Simulation summary

- gas-phase silylation reaction MoF$_5$ + SiH$_2$Cl$_2$ → Mo(SiHCl$_2$)F$_4$ + HF: r2SCAN-D4//ωB97X-D3(BJ) (remark: not checked against measurements) ΔH‡(298 K) relative to separated reactants on the doublet surface 126.9 kJ/mol
- gas-phase protolysis Ti(CH3)2Cp2 + HCl → Ti(CH3)2CpCl + CpH: r2SCAN-D4//ωB97X-D3(BJ) (remark: the same calculation in ωB97M-V missed its lab check on activation energies; a lower saddle may exist) ΔH‡(298 K) relative to separated reactants on the singlet surface 116.8 kJ/mol